First-principles data

| Compound | Space group | System | Method | Remark | Result |
|---|---|---|---|---|---|
| La₂Zn₄Ga₃Sn | P4̄m2, tetragonal | point defect Bᵢ×, 30-atom cell, chemical potentials of the pure elements | SevenNet-0 (machine-learned potential) | - | energy of formation 1.90 eV |
| Ti₃ZnC₂ MAX phase | - | point defect V_Zn×, 48-atom cell, chemical potentials of the pure elements | r2SCAN+D3(BJ)-ATM | - | energy of formation 1.95 eV |
| Sr₂Ni₃ | Immm, orthorhombic | (100) face, 6.3 Å thick film | DFT (LDA) | doubtful: it includes the strain energy of another functional's geometry | specific surface energy 1.10 J/m^2 |
| FrZnBi | P6̄m2, hexagonal | (112̄0) face, 11.7 Å thick film | DFT-r2SCAN | - | E_vac − E_CBM 2.76 eV |
| Ga₁₂Al₄AsN₁₃P₂ | P3m1, trigonal | intermediate defect pair | DFT-r2SCAN | doubtful: the reference from which the result counts may be unsound | energy of the pair relative to the two isolated defects -1.872 eV |
| HfSn3S7Se | R3m | neutral S vacancy (site 2 of 3), 24-atom cell | HISS+SOC | - | calculated maximum bandgap in the neighbourhood of the Fermi energy 1.230 eV; calculated HOMO-LUMO energy gap ΔEHL 1.230 eV |
| divanadium trisulfide (V₂S₃) | R3̄c, rhombohedral | - | DFT-r2SCAN | - | ΔEf -1.08 eV/atom |
| NbMoCo₄ | P3̄m1, trigonal | (101̄0) face, 4.0 Å thick film | DFT-HSE06 | doubtful: it includes the strain energy of another functional's geometry | specific surface energy 2.53 J/m^2 |
| Cd₂Hg₂ZnTe₅ | I4̄m2, tetragonal | (100) face, 6.8 Å thick film | DFT-PBEsol | - | specific surface energy 0.26 J/m^2 |
| Ni₂Br₃Cl | P1, triclinic | - | DFT-HSE06 | - | calculated energy band gap 2.12 eV |
| CsGaCl₃ | P1̄, triclinic | - | SevenNet-l3i5 (machine-learned potential) | - | min. optical phonon freq. at Γ (imag. as negative) 26.65 cm-1 |
| Co₂NiAl₅ | R3̄m, rhombohedral | - | DFT (LDA) | - | density of states N(E) averaged over approximately EF ± 0.4 eV 0.880 states/eV per atom; DOS spin polarization near EF -44.15 %; largest atomic spin magnetic moment 1.202 μ_B |
| FeNiB₂ | P2₁/m, monoclinic | (010) face, 9.0 Å thick film | DFT-PBEsol | - | work function φ 5.15 eV |
| Hf₂Ti₃MoSi₄ | Pm, monoclinic | - | SCAN | doubtful: it includes the strain energy of another functional's geometry | ΔEf -0.74 eV/atom |
| SrScP | P4/nmm | (100) surface, 22.9 Å film | DFT-r2SCAN | - | average nearest-neighbour interatomic distance 2.835 angstrom; separation of the film's two opposite outermost atomic planes 21.50 angstrom; smallest interatomic separation 2.562 angstrom |
| vacancy-ordered double perovskite rubidium hexachlorostannate(IV) | Fm3̄m, cubic | point defect Sr_Rb, 1 out of 8 | DFT-PBEsol | doubtful: the moment doesn't fit the electron count, so bands are partly filled on this k-mesh | M_tot per cell 0.748 μ_B; largest atomic spin magnetic moment 0.240 μ_B |